Simulation summary

[rev-vdW-DF2] Si2H6 adsorbed on the Ru/Si-terminated (110) facet of RuSi with CsCl-type structure at an F precoverage of 12.3 per nm², slab area 0.97 × 10⁻¹⁴ cm² per cell (remark: the surface itself rearranges; the layer rearranges into a lower form than its reference; an adsorbed state may be short-lived; it may split as it lands; the layer has a lower arrangement that the search missed; may include a further rebuilding of the surface): maximum Si-H bond length within the adsorbate = 1.52 Å, d_Si–Si of the adsorbed species = 2.35 Å